Computed values

[DFT (PBEsol)] tetragonal PbTiO3 (P4mm), +3% biaxial strain in the (110) plane: computed Eg (direct) = 2.297 eV
[PET-MAD-S 1.6 (machine-learned potential)] LiFeP (P4/nmm): volume per atom = 13.2 Å³/atom